Computed values

Task: estimate the r2SCAN result for K5BaH7 in Cmcm.
Answer: K 3p orbital occupancy per atom 6.0, K 3p-band center vs. VBM (occupied states) -12.84 eV, Ba 5p orbital occupancy per atom 6.0, Ba 5p-band center vs. VBM (occupied states) -11.68 eV, H 1s orbital occupancy per atom 1.6 and H 1s-band center vs. VBM (occupied states) -0.41 eV

Task: estimate the r2SCAN result for hexagonal perovskite Ba3TmRu2O9.
Answer: O 2p orbital occupancy per atom 5.0 and O 2p-band center vs. VBM (occupied states) -3.41 eV

Task: estimate the r2SCAN result for BaSrCa2Pd in P4/mmm.
Answer: Ba 5p orbital occupancy per atom 6.0, band center ε_5p − EF of occupied Ba states -14.05 eV, Pd 4d orbital occupancy per atom 9.7 and band center ε_4d − EF of occupied Pd states -3.01 eV

Q: What does r²SCAN+rVV10 give for (N2H6)(BF4)2 in P-1?
A: The F 2p orbital occupancy per atom is 5.6 and the F 2p-band center vs. VBM (occupied states) is -1.85 eV.

Task: estimate the r2SCAN result for Ca2Au3Al in Fmmm.
Answer: Au 5d orbital occupancy per atom 9.8, band center ε_5d − EF of occupied Au states -4.69 eV, Al 3p orbital occupancy per atom 2.7 and band center ε_3p − EF of occupied Al states -2.58 eV

Task: estimate the r2SCAN result for PdPtGe2 in Pmn21.
Answer: Ge 4p orbital occupancy per atom 2.6 and band center ε_4p − EF of occupied Ge states -4.33 eV

Task: estimate the r²SCAN+rVV10 result for Ba4IrPt in C2/c.
Answer: Ba 5p orbital occupancy per atom 6.0, band center ε_5p − EF of occupied Ba states -13.82 eV, Ir 5d orbital occupancy per atom 8.9, band center ε_5d − EF of occupied Ir states -1.71 eV, Pt 5d orbital occupancy per atom 9.5 and band center ε_5d − EF of occupied Pt states -2.75 eV

Q: What does r2SCAN give for La2Ni3AgSb4 in P-4m2?
A: The La 5d orbital occupancy per atom is 2.3, the band center ε_5d − EF of occupied La states is -2.85 eV, the La 4f orbital occupancy per atom is 0.2, the band center ε_4f − EF of occupied La states is -1.68 eV, the Ni 3d orbital occupancy per atom is 9.0 and the band center ε_3d − EF of occupied Ni states is -1.90 eV.

Q: What does r²SCAN+rVV10 give for Ba6As3S in P21/c?
A: The Ba 5p orbital occupancy per atom is 6.0, the band center ε_5p − EF of occupied Ba states is -14.32 eV, the As 4s orbital occupancy per atom is 1.8, the band center ε_4s − EF of occupied As states is -9.86 eV, the As 4p orbital occupancy per atom is 4.9 and the band center ε_4p − EF of occupied As states is -1.91 eV.

Task: estimate the r2SCAN result for Ac2Mg6Si3 in P-62m.
Answer: Ac 6d orbital occupancy per atom 2.6, band center ε_6d − EF of occupied Ac states -2.45 eV, Ac 5f orbital occupancy per atom 0.5, band center ε_5f − EF of occupied Ac states -2.57 eV, Si 3p orbital occupancy per atom 3.8 and band center ε_3p − EF of occupied Si states -2.41 eV

Q: What does r2SCAN give for Ba3Ag2Au4 in C2/m?
A: The Ba 5p orbital occupancy per atom is 6.0, the band center ε_5p − EF of occupied Ba states is -14.13 eV, the Ag 4d orbital occupancy per atom is 9.9, the band center ε_4d − EF of occupied Ag states is -4.96 eV, the Au 5d orbital occupancy per atom is 9.8 and the band center ε_5d − EF of occupied Au states is -4.48 eV.

Task: estimate the r2SCAN result for Zr3In7 in C2/m.
Answer: Zr 4d orbital occupancy per atom 3.2, band center ε_4d − EF of occupied Zr states -1.93 eV, In 5s orbital occupancy per atom 1.1, band center ε_5s − EF of occupied In states -5.99 eV, In 5p orbital occupancy per atom 2.1 and band center ε_5p − EF of occupied In states -3.52 eV

Task: estimate the r2SCAN result for AuSnNb2S4 in P-3m1.
Answer: Nb 4d orbital occupancy per atom 4.2, band center ε_4d − EF of occupied Nb states -3.14 eV, S 3p orbital occupancy per atom 4.4 and band center ε_3p − EF of occupied S states -4.18 eV

Task: estimate the r²SCAN+rVV10 result for ordered Ba0.25Ca0.75Se in P63/mmc.
Answer: Ba 5p orbital occupancy per atom 6.0, Ba 5p-band center vs. VBM (occupied states) -12.42 eV, Se 4p orbital occupancy per atom 5.4 and Se 4p-band center vs. VBM (occupied states) -1.49 eV

Q: What does r2SCAN give for Ga2Se2S in Cc?
A: The Ga 4s orbital occupancy per atom is 1.0, the Ga 4s-band center vs. VBM (occupied states) is -7.61 eV, the Ga 4p orbital occupancy per atom is 1.7, the Se 4p orbital occupancy per atom is 4.4, the Se 4p-band center vs. VBM (occupied states) is -2.55 eV and the S 3p orbital occupancy per atom is 4.5.

Task: estimate the r2SCAN result for V12Fe3Ni in Pmmm.
Answer: V 3d orbital occupancy per atom 4.0, band center ε_3d − EF of occupied V states -1.76 eV, Fe 3d orbital occupancy per atom 6.8, band center ε_3d − EF of occupied Fe states -2.24 eV, Ni 3d orbital occupancy per atom 8.7 and band center ε_3d − EF of occupied Ni states -2.74 eV

Task: estimate the r²SCAN+rVV10 result for Y6Sn2BiTe3 in C2/m.
Answer: Bi 6s orbital occupancy per atom 1.6, band center ε_6s − EF of occupied Bi states -11.32 eV, Bi 6p orbital occupancy per atom 3.9, band center ε_6p − EF of occupied Bi states -2.71 eV, Te 5s orbital occupancy per atom 1.7 and band center ε_5s − EF of occupied Te states -12.44 eV

Task: estimate the r²SCAN+rVV10 result for K3UV2Se6 in C2/m.
Answer: K 3p orbital occupancy per atom 6.0, K 3p-band center vs. VBM (occupied states) -14.51 eV, U 6d orbital occupancy per atom 2.5, U 5f orbital occupancy per atom 2.9, U 5f-band center vs. VBM (occupied states) -1.13 eV and V 3d orbital occupancy per atom 3.7

Task: estimate the r²SCAN+rVV10 result for C7H16B9N in Cc.
Answer: C 2p orbital occupancy per atom 2.7, C 2p-band center vs. VBM (occupied states) -5.34 eV, H 1s orbital occupancy per atom 0.8, H 1s-band center vs. VBM (occupied states) -4.57 eV, B 2p orbital occupancy per atom 2.3 and B 2p-band center vs. VBM (occupied states) -3.50 eV

Q: What does r²SCAN+rVV10 give for K2CeCu2Se4 in C2/m?
A: The K 3p orbital occupancy per atom is 6.0, the K 3p-band center vs. VBM (occupied states) is -14.29 eV, the Ce 5d orbital occupancy per atom is 2.2, the Ce 4f orbital occupancy per atom is 1.1, the Ce 4f-band center vs. VBM (occupied states) is -1.18 eV and the Cu 3d orbital occupancy per atom is 9.7.

Task: estimate the r²SCAN+rVV10 result for C22H14Cl2F4N6O2Zn in C2.
Answer: F 2p orbital occupancy per atom 5.3 and F 2p-band center vs. VBM (occupied states) -5.93 eV

Task: estimate the r2SCAN result for La3Pd2Ag3 in Cmcm.
Answer: Ag 4d orbital occupancy per atom 9.7 and band center ε_4d − EF of occupied Ag states -5.15 eV

Q: What does r2SCAN give for BaCaAu in P21/c?
A: The Ba 5p orbital occupancy per atom is 6.0, the band center ε_5p − EF of occupied Ba states is -14.50 eV, the Au 5d orbital occupancy per atom is 9.9 and the band center ε_5d − EF of occupied Au states is -4.86 eV.

Q: What does r2SCAN give for Ag3SiCl2F6 in C2/m?
A: The F 2p orbital occupancy per atom is 5.7 and the band center ε_2p − EF of occupied F states is -4.06 eV.

Task: estimate the r2SCAN result for La11Ni4In9 in Cmmm.
Answer: La 5d orbital occupancy per atom 2.2, band center ε_5d − EF of occupied La states -1.87 eV, La 4f orbital occupancy per atom 0.2, band center ε_4f − EF of occupied La states -1.18 eV, Ni 3d orbital occupancy per atom 8.8 and band center ε_3d − EF of occupied Ni states -1.81 eV

Task: estimate the r2SCAN result for ordered Hf0.25Zr0.75O2 in I-42m.
Answer: Hf 5d orbital occupancy per atom 1.6, Hf 5d-band center vs. VBM (occupied states) -3.16 eV, Zr 4d orbital occupancy per atom 1.7, Zr 4d-band center vs. VBM (occupied states) -3.10 eV, O 2p orbital occupancy per atom 4.9 and O 2p-band center vs. VBM (occupied states) -2.12 eV

Q: What does r2SCAN give for L12 VPd3?
A: The V 3d orbital occupancy per atom is 3.7, the band center ε_3d − EF of occupied V states is -1.88 eV, the Pd 4d orbital occupancy per atom is 9.3 and the band center ε_4d − EF of occupied Pd states is -3.15 eV.

Task: estimate the r2SCAN result for Mo3CoPtN in P213.
Answer: N 2p orbital occupancy per atom 4.0 and band center ε_2p − EF of occupied N states -6.31 eV

Q: What does r2SCAN give for La2NiRh2 in Cmce?
A: The La 5d orbital occupancy per atom is 2.2, the band center ε_5d − EF of occupied La states is -2.50 eV, the La 4f orbital occupancy per atom is 0.2, the band center ε_4f − EF of occupied La states is -2.00 eV, the Ni 3d orbital occupancy per atom is 8.8 and the band center ε_3d − EF of occupied Ni states is -1.41 eV.

Q: What does r²SCAN+rVV10 give for TaVS4 in P2/m?
A: The Ta 5d orbital occupancy per atom is 3.6, the V 3d orbital occupancy per atom is 3.7, the band center ε_3d − EF of occupied V states is -2.38 eV, the S 3p orbital occupancy per atom is 4.5 and the band center ε_3p − EF of occupied S states is -3.40 eV.

Q: What does r2SCAN give for Y3Mg3PtAu2 in P-62m?
A: The Y 4d orbital occupancy per atom is 2.2, the band center ε_4d − EF of occupied Y states is -2.15 eV, the Pt 5d orbital occupancy per atom is 9.3, the band center ε_5d − EF of occupied Pt states is -3.47 eV, the Au 5d orbital occupancy per atom is 9.6 and the band center ε_5d − EF of occupied Au states is -5.21 eV.

Q: What does r2SCAN give for Hf3Pt4Bi4 in I-42m?
A: The Bi 6p orbital occupancy per atom is 3.5 and the Bi 6p-band center vs. VBM (occupied states) is -3.20 eV.